First-principles data

crystal; space group; case; theory; workfunction [eV]
CaCuP (0001) surface; P63/mmc, No. 194; -; r2SCAN+rVV10; 2.2
Rh3Ga4; P4/mmm; (100) surface, another cut; r2SCAN+rVV10; 4.6
413 MAX phase AlTi4N3 (10-10) surface; -; -; DFT (r2SCAN); 3.5
Ir2GeSi; P21/c; (100) surface; DFT (r2SCAN); 4.8
Ni5Cu12O (001) surface; P-4m2, No. 115; -; DFT (r2SCAN); 5.3
Sm6Os5Be7 (30-32) surface; P63/mcm, No. 193; -; DFT (r2SCAN); 3.1
Y3SiTe2; I4/mmm; (001) surface; r2SCAN+rVV10; 3.3
La2Ir3Al9 (100) surface; Cmcm, No. 63; -; DFT (r2SCAN); 3.6
Au7Hg (0001) surface; R-3m, No. 166; -; DFT (r2SCAN); 4.5
Ba2Ag2O5; P42/m; (110) surface; DFT (r2SCAN); 3.3
ScTi8O6 (32-1) surface; P2/c, No. 13; -; DFT (r2SCAN); 3.4
NiGe2; Fm-3m; (331) surface, no spin; DFT (r2SCAN); 4.7
Mo3N2 (10-13) surface; P63/mmc, No. 194; -; DFT (r2SCAN); 4.4
Ti2TaGa2C2 (01-12) surface; P-3m1, No. 164; -; DFT (r2SCAN); 3.9
VPt8 (411) surface; I4/mmm, No. 139; -; DFT (PBEsol); 5.4
Ni3Zn2Si (102) surface; P4/mmm, No. 123; no spin; DFT (r2SCAN); 4.5
Y2MnIr5B2; P4/mbm; (101) surface; DFT (r2SCAN); 3.5
CuS2 (001) surface; P-421m, No. 113; -; r2SCAN+rVV10; 5.1
ZrReN3 (011) surface; Cmcm, No. 63; -; DFT (r2SCAN); 4.8
InTh4Te3 (211) surface; Im-3m, No. 229; -; r2SCAN+rVV10; 3.3
SrPb2Bi (112) surface; P4/mmm, No. 123; -; r2SCAN+rVV10; 3.4
Pd3Pb3Bi4 (105) surface; I4/m, No. 87; -; r2SCAN+rVV10; 4.2
Ba2ScInSnO3 (101) surface; P4/nmm, No. 129; -; DFT (r2SCAN); 3.0
Fe2PdPt (212) surface; P4/mmm, No. 123; -; DFT (r2SCAN); 4.5